PBEsol predicts that tetragonal TiAg₂Al (P4/mmm, No. 123) has a ΔHf of -0.06 eV per atom.
PBEsol gives CuNi7Sn8 (P-3m1) a ΔHf of -0.28 eV per atom.
LDA predicts that PbZn4S4Te (Imm2) (remark: doubtful: it includes the strain energy of another functional's geometry) has a ΔHf of -0.60 eV per atom.
LDA gives triclinic C₂₀H₂₈Se₄ (P1̄, No. 2) (remark: doubtful: it includes the strain energy of another functional's geometry) a ΔHf of -0.02 eV per atom.
HSE06 gives BaLaSn2O6 (P4/mmm) (remark: doubtful: it includes the strain energy of another functional's geometry) a ΔHf of -2.25 eV per atom.
PBEsol predicts that monoclinic Sn₄Si₇C (Pm, No. 6) has a ΔHf of 0.31 eV per atom.
vdW-DF-C09 predicts that cubic Ca₆NAsBi₂ (Fm3̄m, No. 225) (remark: doubtful: it includes the strain energy of another functional's geometry) has a ΔHf of -1.18 eV per atom.
PBEsol gives cubic CsPbBr3 (Pm-3m) a ΔHf of -1.41 eV per atom.
PET-MAD-S 1.6+D3(BJ) (machine-learned potential) predicts that triclinic InSeCl₇ (P1, No. 1) has a ΔHf of -0.89 eV per atom.
RPA@r²SCAN gives cubic ScAuLiAl (F4̄3m, No. 216) a ΔHf of -0.64 eV per atom.
vdW-DF predicts that tetragonal MoCo₃Pt₄ (I4/mmm, No. 139) (remark: doubtful: it includes the strain energy of another functional's geometry) has a ΔHf of -0.09 eV per atom.
PET-OMAD-S (machine-learned potential) gives CdMgSTe (I-4m2) a ΔHf of -0.71 eV per atom.
SCAN predicts that tetragonal Pb₂SnS₂Te (I4/mmm, No. 139) (remark: doubtful: it includes the strain energy of another functional's geometry) has a ΔHf of -0.41 eV per atom.
rVV10 predicts that orthorhombic TaTiCo₃Al₃ (Pmm2, No. 25) (remark: doubtful: the cells may be in different spin or electronic states, so their differences needn't come from the stated change) has a ΔHf of -0.25 eV per atom.
When CaZrO3 (Pnma) is measured, the formation enthalpy is -1765.2 kJ/mol (298 K). MACE-MPA-0 (machine-learned potential) predicts that tetragonal CaZrO₃ (calcium zirconium oxide) (P4/mbm, No. 127) has a ΔHf of -3.34 eV per atom.
vdW-DF-cx predicts that Au2AgSn (P4/mmm) has a ΔHf of -0.08 eV per atom.